First-principles data

bare Ru(0001) slab, reaction [C4H9S]* + Ru(cymene)(chd) → [C4H9S]Ru(cymene)* + chd (Ru(cymene)(chd) = (1,3-cyclohexadiene)(p-cymene)ruthenium) at a full inhibitor layer of butanethiol (bound by BuSH → C4H9S* + ½ H2; 5.7 per nm²), less one molecule per cell,, 1.57 nm² surface unit cell, gas-phase pressure of 10 Pa by transition-state theory on optB88-vdW//r²SCAN+rVV10 (remark: not checked against measurements; from a constrained structure, not a true saddle; its electronic state is in doubt; with estimated vibrations) -> log10(k/s⁻¹) from the adsorbed state at 250 °C -33.5
gaseous TeCl(OMe), name: chloro(methoxo)tellurium by B2GP-PLYP-D3(BJ)//ωB97X-D3(BJ) (remark: not checked against measurements) -> ionisation energy (vertical) 8.48 eV, adiabatic ionisation energy 8.27 eV, EA_v 0.39 eV, adiabatic electron affinity (EA_a) 1.95 eV, vertical photodetachment energy of the anion 3.20 eV
CH3CC* → CH2CC* + H* step on ruthenium/silicon-terminated CsCl-type RuSi(110) by rev-vdW-DF2 -> C-H bond length in the transition state (breaking bond) 1.63 Å, rigid-slab imaginary frequency at the first-order saddle point, given as a positive number 1083 cm⁻¹, q_ads(TS), net Bader charge -1.14 e, ΔZPE‡ (forward) -0.18 eV
reaction Ni(C2H4)(CO)2(g) + e⁻ → Ni(CO)2⁻(g) + C2H4⁺(g) + e⁻ by PBE0-D3(BJ)//ωB97X-D3(BJ) (remark: not checked against measurements; the double hybrid and the other functionals disagree) -> thermochemical reaction threshold ΔE(0 K) 11.00 eV
low-density amorphous InGaZnO4 (5.24 g/cm³), Zn atom (neighbours O at 1.97, 1.98 and 1.99 Å; nearest metal Ga at 2.89 Å; 1.79 Å from the defect) at an O vacancy holding one H (charge 0; as H on metal; the missing O was bonded to 1 Ga and 2 Zn; nearest metals Ga at 1.7 Å, Zn at 1.8 Å, Zn at 1.8 Å, In at 3.1 Å and Zn at 3.5 Å) by HSE06 on r²SCAN geometries (remark: a learned potential made the glass; it may ionize in a larger cell; this form is never the stable one in HSE06) -> s contribution to the local spin moment in the PAW sphere 0.064 electrons, l = 1 projected spin population in the atom's PAW augmentation sphere 0.046 electrons, spin-up minus spin-down d occupation in the atom's PAW sphere 0.003 electrons
Mo(110) (clean surface), O atom (bonded to H and C, and to 2 Mo of the surface) of intact adsorbed iPrOH, adsorbed at a surface density of 0.89 × 10¹⁴ per cm² by r²SCAN on r²SCAN+rVV10 geometries -> ground-state Bader charge of O -1.24 e, final-state Bader charge of O, including the core-hole charge -0.89 e, adsorbate Bader electron gain in the core-hole state (overstates charge transfer) 0.53
gas-phase dissociative ionization e⁻ + SnMe3(GeH3) → SnMe2(GeH3)⁺ + CH3 + 2 e⁻ by ωB97M-V//ωB97X-D3(BJ) (remark: not checked against measurements) -> thermochemical reaction threshold ΔE(0 K) 9.32 eV
the aqueous conversion of [Sc(C2H6O7P2)(H2O)5]⁺ (capped trigonal prismatic, singlet, ligand bound by 2 phosphoryl O, protonated at alcohol O and phosphoryl O ×2) to [Sc(C2H6O7P2)(H2O)6]⁺ (square antiprismatic, singlet, ligand bound by 2 phosphoryl O, protonated at alcohol O and phosphoryl O ×2), balanced by liquid water; ligand, in any protonation state: 1-hydroxyethane-1,1-diphosphonate by LC-ωPBE-D3(BJ)/SMD//B3LYP-D4 with no outer waters (remark: not checked against measurements) -> ΔG⦵ at 25 °C 11.4 kJ/mol